Calculated properties

DFT-HSE06 predicts that wurtzite AlN doped with 25% Y on the cation sites, with the dopants aligned in continuous columns along the c axis (fully relaxed Al36Y12N48 supercell) (remark: this method missed its lab check) has a computed energy band gap (counting any defect levels) of 4.28 eV.
r²SCAN+rVV10 gives a top Fe atom (originally bonded to 5 O) carrying 1 acac (the surface has 1 H on its O atoms) on clean α-Fe2O3(01-12) (1.35 nm² surface cell) an atoms-in-molecules (AIM) Bader charge of Fe of 1.85 e, a Q_Bader(ligands, total) of -0.63 e, an outward displacement of the Fe atom of 0.18 Å, a shortest bond length between the Fe atom and the surface of 1.86 Å and a remaining back-bond count of the Fe atom to the surface of 5.
ωB97M(2)//PBE0-D3(BJ) gives the gas-phase reaction GeH3(OSiMe3) → GeH2 + SiMe3(OH) (remark: not checked against measurements) a one-step activation enthalpy at 298 K of 247.3 kJ mol⁻¹.
DFT-HSE06 gives an adatom of H on free-standing monolayer MoS2 (2H) under 4% biaxial tension (remark: such sites, shapes and spins missed their lab check) a total spin magnetization for charge state +1 of 0.0 Bohr magnetons, a separation between the H atom and its closest neighbour, S, for q = +1 of 1.35 Å, an out-of-plane height of H above the monolayer's outer atomic plane in the +1 charge state of 1.25 Å and a Bader charge of the H atom in charge state +1 of 0.10 e.
DFT-r2SCAN predicts that a freestanding 2.9-nm-thick (110)-oriented thin film of Mo in Im-3m (13-atomic-layer slab, ordered N adsorption on the top side at 7.1 × 10¹⁴ atoms/cm², conduction along [1-1-1] at 300 K, site-projected within atomic spheres) has a fraction of the ballistic conductance carried by surface states (more than 75% of their weight within 5 Å of the surface) of 14 %.
RPBE on r²SCAN+rVV10 geometries gives one Cs atom on free-standing graphene with a six-atom hole (one ring) whose 6 rim atoms each carry one H (remark: the same calculation in r2SCAN+rVV10 missed its lab check) an adsorption energy at the most stable site, relative to the isolated atom (positive = bound) of 1.07 eV, an ETS (through-sheet penetration, free atom = 0) of 2.14 eV, a ΔE at the most stable site, relative to an adatom on the defect-free sheet of 0.03 eV and an ETS for penetration vs. adatom on the pristine sheet of 3.24 eV.
LAK on r²SCAN geometries predicts that an O atom (bonded to 4 Zn at 1.94 to 2.02 Å) in amorphous In-Ga-Zn-O (In:Ga:Zn = 1:1:4) (non-defective cell, melt-quench realization 2) (remark: such values missed their lab check; a learned potential made the glass) has a NQCC C_Q for ¹⁷O of 2.62 MHz.
RPBE on r²SCAN+rVV10 geometries gives lone Hf atom on a substrate-free pristine 1T-PtS2 single layer (remark: not checked against measurements) an Eb for penetration through the sheet, from the most stable site of 2.87 eV.